{"compound": "one Na atom on free-standing monolayer 1H-MoS2 with one S vacancy in the upper face, at 2% biaxial tension", "system": "where it lands from above", "method": "r2SCAN+rVV10", "nearest-neighbor Na–S distance [Å]": 3.13}